Computed values

Task: estimate the r²SCAN result for the strontium zirconium tin oxide Sr2ZrSnO6 in No. 225.
Answer: compression modulus 168 GPa